First-principles data

transition-state theory on rev-vdW-DF2//r2SCAN+rVV10 (no better than guessing on published processes) gives the initial uptake of bis(cyclopentadienyl)dimethylhafnium with no inhibitor on bare Cu(111) versus methylated amorphous SiO2 (a model of SiOCH), with 2.8 Si-CH3 and 1.4 OH per nm² (precursor pressure at the surface 10 Pa) (remark: this method missed its lab check on sticking probabilities; first steps on ideal surfaces, not a film's selectivity; one patch of a glass that a learned potential made; the limits are for a further step that takes 1 s or no time; the slab may have a lower form; this approach missed its lab check on selectivity; uptake on Cu(111) may be too high) a lower limit of log10 of the uptake rate on Cu(111) over that on SiOCH (150 °C) of -8.4, a lower limit of log10 of the uptake rate on Cu(111) over that on SiOCH (250 °C) of -6.8, a lower limit of log10 of the uptake rate on Cu(111) over that on SiOCH (350 °C) of -5.5, a upper limit of log10 of the uptake rate on Cu(111) over that on SiOCH (150 °C) of -2.7, a upper limit of log10 of the uptake rate on Cu(111) over that on SiOCH (250 °C) of -2.0 and a upper limit of log10 of the uptake rate on Cu(111) over that on SiOCH (350 °C) of -1.5.